Computed values

compound  symmetry  case  theory  remark  result
AgMo3  Pm-3m, #221  at the lattice parameters of Mo3Ni  PBE  -  DOS within ~0.2 eV of EF 0.559 states/eV per atom; Fermi velocity averaged over the Fermi surface 6.864 10⁵ m/s
ZnGeSe2  P4mm  -  SCAN  -  DOS within ~0.2 eV of EF 0.191 states/eV per atom; Fermi velocity averaged over the Fermi surface 5.618 10⁵ m/s
SnPbSbH  Amm2, #38  -  SCAN  -  DOS within ~0.2 eV of EF 0.379 states/eV per atom; Fermi velocity averaged over the Fermi surface 10.71 10⁵ m/s
HgAsSe2  R-3m, #166  at the lattice parameters of HgSbSe2  PBEsol  -  DOS within ~0.2 eV of EF 0.537 states/eV per atom; Fermi velocity averaged over the Fermi surface 6.349 10⁵ m/s
SnSi3C2Ge2  Cm, #8  +2% strain along the [001] axis, no transverse cell relaxation  PBE  -  DOS within ~0.2 eV of EF 0.112 states/eV per atom
BiInCu6  Pmm2, #25  biaxially strained by +2.4% in the (001) plane  PBEsol  -  DOS within ~0.2 eV of EF 0.301 states/eV per atom
BiAuSeTe  R3m, #160  -  PBE+D3(BJ)  doubtful  DOS within ~0.2 eV of EF 0.037 states/eV per atom
SnZnCu2O4  P-3m1, #164  pressurized to 8 GPa  PBEsol  -  DOS within ~0.2 eV of EF 0.531 states/eV per atom; largest atomic spin magnetic moment 0.003 μB